DFT results

[r²SCAN] orthorhombic AlIr6Ti5 [Immm]: plasma frequency ωp = 3.63 eV, RMS Fermi velocity = 3.70 ×10⁵ m/s, ρ0 × λ = 17.2 ×10⁻¹⁶ Ω m², min. plasma freq. = 1.95 eV, plasma frequency along the direction where it is highest = 5.30 eV, figure of merit ρλ along the optimal transport axis = 8.82 ×10⁻¹⁶ Ω m²
[r²SCAN] CaYPd4Al2 [P-6m2]: plasma frequency ωp = 5.25 eV, RMS Fermi velocity = 6.32 ×10⁵ m/s, ρ0 × λ = 12.3 ×10⁻¹⁶ Ω m², min. plasma freq. = 4.20 eV, plasma frequency along the direction where it is highest = 5.70 eV, figure of merit ρλ along the optimal transport axis = 10.5 ×10⁻¹⁶ Ω m²
[r²SCAN] orthorhombic CrMoB [Pmma]: magnetic moment per atom = 0.2 μB per atom
[r²SCAN+rVV10 shifted to the HSE06 gap] WSe2 [P63mc]: computed offset of the absorption onset above the band gap = 0.41 eV, direct absorption edge (α = 10 μm⁻¹) = 2.04 eV, α at 589 nm (direct transitions only) = 13 per μm, ideal solar cell efficiency η (thickness L = 0.5 μm, direct absorption) = 17.3 %
[r²SCAN] tetragonal Fe2CeSi2 [I4/mmm]: volume-specific absorption cross-section σ_abs/V of a small sphere in H₂O (400–700 nm) = 17 μm²/μm³, volume-specific absorption cross-section σ_abs/V of a small sphere in H₂O (700–1350 nm) = 5.4 μm²/μm³
[r²SCAN+U+rVV10] vacancy-ordered double perovskite WCs2Cl6 [Fm-3m]: number of electrons in occupied 5p states per Cs atom = 6.0, VBM-referenced center of mass of the occupied Cs 5p partial DOS = -6.76 eV, number of electrons in occupied 5d states per W atom = 4.2, number of electrons in occupied 3p states per Cl atom = 5.5, VBM-referenced center of mass of the occupied Cl 3p partial DOS = -2.44 eV
[r²SCAN] Y2Pd3GaAl4 [P-4m2]: electronic density of states at the Fermi level N(EF) = 0.55 per eV per atom
[r²SCAN] PuRu3B2 [P6/mmm]: computed energy gap including spin-orbit interaction = 0.00 eV
[r²SCAN] monoclinic AgAs3O8 [C2/m]: elastic modulus c44 = 22.8 GPa, elastic modulus c55 = 34.2 GPa, elastic modulus c66 = 41.1 GPa, elastic modulus c15 = -31.7 GPa, elastic modulus c25 = -19.7 GPa, elastic modulus c35 = -33.2 GPa
[r²SCAN] MgNb2Co2 [P4/mbm]: lightness (L*) = 79, CIE 1976 a* coordinate = 0.00, b* (CIELAB color) = -1, C* (CIELAB color) = 1
[r²SCAN+U] Mg3VO4 [Pm-3m]: G = 128 GPa, Young's modulus of elasticity = 307 GPa, lateral contraction ratio ν = 0.20, mass density = 4.08 g/cm³, modulus of hydrostatic compression = 172 GPa, universal anisotropic index = 0.00
[r²SCAN] orthorhombic AlRh2 [Cmcm]: average volume of rhodium atoms by Bader partitioning = 17.9 Å³, average volume of aluminum atoms by Bader partitioning = 4.7 Å³
[r²SCAN] tetragonal Rh3NiY2Ge4 [P-4m2]: average volume of yttrium atoms by Bader partitioning = 15.4 Å³, average volume of nickel atoms by Bader partitioning = 13.9 Å³, average volume of rhodium atoms by Bader partitioning = 18.8 Å³, average volume of germanium atoms by Bader partitioning = 17.4 Å³
[r²SCAN+rVV10] rhombohedral Tl2KSbBr6 [R3]: volume = 36 Å³ per atom
[r²SCAN] cubic ZnAuNb3 [P213]: plasma frequency ωp = 1.98 eV, RMS Fermi velocity = 1.84 ×10⁵ m/s, ρ0 × λ = 25.0 ×10⁻¹⁶ Ω m²
[r²SCAN] triclinic Zr3Y4O12 [P-1]: incompressibility = 171 GPa